First-principles data

compound  space group  method  remark  formation energy from the elements [eV per atom]
Sc6Sn2SiTe3  C2/m  PET-OMAD-S (machine-learned potential)  -  -0.94
Sn2Sb2Te4Se  Cm  MACE-MPA-0 (machine-learned potential)  -  -0.20
B4PSb3  R3m  PET-OMAD-S (machine-learned potential)  -  0.26
CuNiSn  P4/nmm  WC  doubtful: it includes the strain energy of another functional's geometry  -0.12
Y3CuZn2Al3  P-62m  BLYP  -  -0.53
Ag3AlGa2S6  P31m  rev-vdW-DF2  doubtful: it includes the strain energy of another functional's geometry  -0.59
ReMo3S4Se2Te2  P3m1  rVV10  -  -0.48
Fe2NiSn  F-43m  r2SCAN-L  -  -0.01
HgBeZn2S2Se2  P2  r2SCAN-L  -  -0.68
Au2AgZn  R-3m  DFT (LDA)  -  -0.09
CuTl3As2Se2  P-4m2  DFT-PBEsol  -  -0.01
Pb2Sn2S3Te  Pmmm  optB86b-vdW  -  -0.53
RbNa2Ce3S6  C2/m  PET-OMat-S (machine-learned potential)  -  -1.74
Ca2YS3  P-3m1  DFT (LDA)  -  -2.34
LiAg3TiS4  P-43m  DFT-PBEsol  -  -0.70
GeSi3C3Sn  Cm  hybrid DFT (HSE06)  -  0.31
PtGeSe2Te2  P-1  r2SCAN+rVV10  doubtful: it relaxed to a cell whose proportions differ from the given one's by over 8%  -0.26
AgAuAlGaSe4  I-4  DFT-PBEsol  -  -0.43
CsBa2F5  I4/mmm  WC  -  -3.62
SnSiC  P-3m1  PET-OMat-S (machine-learned potential)  -  0.56
Ag4Al  I4/m  DFT (r2SCAN)  -  -0.03
Ag2TeI6  P-31m  MACE-MPA-0+D3(BJ) (machine-learned potential)  -  -0.47
Mg4Hg2Te5S  P1  PET-OMAD-S (machine-learned potential)  -  -0.63
CoPtGeSi  Pmc21  DFT (LDA)  doubtful: it includes the strain energy of another functional's geometry  -0.57
Ca2AuN  R-3m  PET-MAD-S 1.6 (machine-learned potential)  -  -0.89
Ba2HfTiRh2Sb4  C222  DFT (LDA)  -  -0.72
LaPdAs  Cmcm  TPSS  doubtful: it includes the strain energy of another functional's geometry  -1.24
SbAsS2F2  Pmn21  HSE06+D3(BJ)  -  -1.05
YAuSe2  C2/m  DFT (r2SCAN)  -  -1.33
MgHfO3  R-3  r2SCAN+D3(BJ)  -  -3.45
KNa2Au3Sb2  R-3m  PET-OMAD-S (machine-learned potential)  -  -0.39
AgZnAsO4  I-4  DFT (LDA)  -  -1.25